{"formula": "coincidence interface of Ir(111) with bcc Ta(110)", "case": "matched at 6:5 surface cells, rotated by 19.5°, Ta strained by 0.8% and -1.3%", "xc": "RPBE", "remark": "not checked against measurements; an idealized interface", "work of cleaving inside the Ir, leaving its interfacial layer attached [J/m²]": 2.92}
{"formula": "the gas-phase dissociation HfF2(OH)⁺ → HfF2 + OH⁺", "xc": "ωB97M-V//ωB97X-D3(BJ)", "remark": "not checked against measurements; the spin-orbit correction may lower a closed shell slightly too much", "dissociation energy at 0 K [eV]": 11.00}
{"formula": "4H-carborundum", "case": "vacancy–P defect pair (VSi–PSi), 4H polytype, charge -1, spin 1, on the hexagonal site of Si and the quasi-cubic site of Si, about Cs symmetry, nucleus: Si with 4 C at 1.82 to 1.92 Å, 3.68 Å from the atom with the most spin", "xc": "PBEsol on HSE06 geometries", "remark": "the isotropic part lacks core polarization", "isotropic ²⁹Si hyperfine coupling a [MHz]": 8.14, "axial ²⁹Si hyperfine coupling b (A∥ = a + 2b) [MHz]": 0.04}
{"formula": "phosphorus-doped 4H-SiC (P6_3mc) containing 1.0×10²¹ cm⁻³ of substitutional P_C (2.08% of that sublattice)", "case": "periodic array of neutral dopants, site beside 4 Si (hexagonal), at the undoped r2SCAN lattice, site symmetry 3m, no spin-orbit coupling", "xc": "HSE06 on r2SCAN geometries", "remark": "this method missed its lab check; another form is close in energy, and other methods may prefer it", "computed change in the band gap (undoped host with as many electrons in jellium) [eV]": -0.034, "optical effective mass (undoped host with as many electrons in jellium) [m_e]": 0.416, "unscreened plasma energy (undoped host with as many electrons in jellium) [eV]": 1.83}
{"formula": "an isolated pair of neutral Si and Zr atoms", "case": "lowest electronic state found, the interaction energy over the bare nuclei's repulsion", "xc": "scalar-relativistic r2SCAN", "remark": "not checked against measurements; r2SCAN's free Zr atom has a configuration that isn't the lowest in CCSD(T)", "screening function (1.5 Å apart)": 0.00209, "screening function (1.6 Å apart)": 0.00127, "screening function (1.8 Å apart)": 0.000152, "screening function (2 Å apart)": -0.000442, "screening function (2.2 Å apart)": -0.000697}
{"formula": "amorphous Al₂O₃ surface with an OH density of 7.2 nm⁻²", "case": "tricarbonyl(cycloheptatriene)molybdenum adsorbed on a full inhibitor layer of butylphosphonic acid (bound by BuPO3H2 + OH* → PC4H10O3* + H2O; 5.4 per nm²), less one molecule per cell,, 1.11 nm² cell", "xc": "transition-state theory on rev-vdW-DF2//r2SCAN+rVV10", "remark": "not checked against measurements; one patch of a glass that a learned potential made; the reference layer relaxed to a lower form; the slab has a lower form; with estimated vibrations", "Arrhenius activation energy of molecular desorption (250 °C) [eV]": 0.57, "log10 of the rate constant of molecular desorption in s⁻¹ (150 °C)": 11.2, "log10 of the rate constant of molecular desorption in s⁻¹ (250 °C)": 12.5}
{"formula": "gaseous 1-ethylcyclopentadiene (EtCpH)", "case": "C atom (bonded to 3 C), isolated molecule", "xc": "r2SCAN+rVV10", "shortest bond length C-C [Å]": 1.35, "longest bond length C-C [Å]": 1.50}
{"formula": "the aqueous cleavage of the Si-N bond of Si(OPO(OH)2)(OH)2-NHSiH3 (a cluster model of nitride in phosphoric acid) by HF with H3O⁺", "case": "3 further explicit waters, etchant at 1 mol/L, its parts already together, associative path", "xc": "PBE0-D3(BJ)/SMD//B3LYP-D4", "remark": "this method missed its lab check; ωB97M-V's Si-N barriers are far below those from measured etch rates", "Gibbs energy barrier at 25 °C (largest rise from the reactants or any minimum reached first) [kJ/mol]": 17.6, "log10 of the Eyring rate per bond in s⁻¹ (25 °C, 1 mol/L of preassociated etchant)": 9.7}
{"formula": "amorphous 4:1:1 indium-gallium-zinc oxide", "case": "O atom (bonded to 2 In and 2 Ga; 3.60 Å from the defect) at an O vacancy holding two H (charge 0; as two H on metals; the missing O was bonded to 2 In, 1 Ga and 1 Zn; nearest metals Ga at 2.0 Å, In at 2.4 Å, Zn at 2.4 Å, In at 2.5 Å and In at 3.2 Å)", "xc": "r2SCAN", "remark": "not checked against measurements; a learned potential made the glass; with the core hole its sign may differ", "initial-state O 1s binding-energy shift (relative to its element's mean in the defect-free film) [eV]": -0.06, "initial-state O 1s binding-energy shift (relative to the same atom without the defect) [eV]": 0.05}
{"formula": "process Si(O)H(g) + e⁻ → SiO(g) + H⁺(g) + 2e⁻", "xc": "r2SCAN-D4//ωB97X-D3(BJ)", "remark": "not checked against measurements", "thermochemical threshold energy at 0 K [eV]": 14.80}
{"formula": "CHCHCHCHCO(ads) → CCHCHCHCO(ads) + H(ads) on the Rh(111) surface", "xc": "RPBE//rev-vdW-DF2", "activation barrier from the adsorbed reactant [eV]": 0.63}
{"formula": "the third transition state in the aqueous cleavage of the Si-O bond of Si(OSiH3)2(OH)-OSiH3 (a cluster model of SiO2) by two HF", "case": "3 further explicit waters, etchant at 1 mol/L, its parts already together, associative path; at this point: Si-O breaks", "xc": "B3LYP-D4/C-PCM", "Si-O distance (bond to the leaving group) [Å]": 2.216, "magnitude of the imaginary frequency [cm-1]": 101}
{"formula": "Ga-doped rutile TiO₂ with 2 Ga replacing Ti and 1 O vacancy per 8 formula units", "case": "lowest arrangement found, (001) film at 0% biaxial strain, space group Cm", "xc": "HSE06 on r2SCAN+rVV10 geometries", "remark": "not checked against measurements", "computed band gap [eV]": 3.69}
{"formula": "amorphous Si₂N₂O with surface coverages of 1.7 nm⁻² for NH₂, 3.4 nm⁻² for OH and 3.4 nm⁻² for NH", "case": "reaction O-H* + Hf(NMe2)4 → O-Hf(NMe2)3* + HNMe2 (with further changes of bonds; Hf(NMe2)4 = tetrakis(dimethylamido)hafnium), 1.18 nm² cell", "xc": "r2SCAN+rVV10", "remark": "not checked against measurements; its edge-sharing tetrahedra may be unusually reactive; one patch of a glass that a learned potential made; other bonds change too; the slab has a lower form", "reaction energy (from the separated reactants to the adsorbed products) [eV]": -2.31, "reaction energy (from the separated reactants to the separated products) [eV]": -1.77, "desorption energy of the gaseous product [eV]": 0.54}
{"formula": "zinc-blende AlP", "sg": "F-43m", "case": "interstitial O, charge -2", "xc": "PBEsol", "on-site force constant of O (in any direction) [eV/Å²]": 10.5}
{"formula": "Br⁻ formation from gaseous ZrClBr₂ by electron-induced ion-pair dissociation, leaving ZrClBr⁺", "xc": "ωB97M-V//ωB97X-D3(BJ)", "remark": "not checked against measurements", "thermochemical threshold energy at 0 K [eV]": 8.44}